| formula | case | functional | remark | quadrupole coupling C_Q of ¹⁷O [MHz] |
|---|---|---|---|---|
| a-InGaZnO$_4$ (cooling rate 270 K/ps) | O atom (bonded to 1 In, 1 Ga and 2 Zn at 1.89 to 2.31 Å), defect-free, melt-quenched sample 7 | r2SCAN with semicore states | such values missed their lab check; a learned potential made the glass | -1.60 |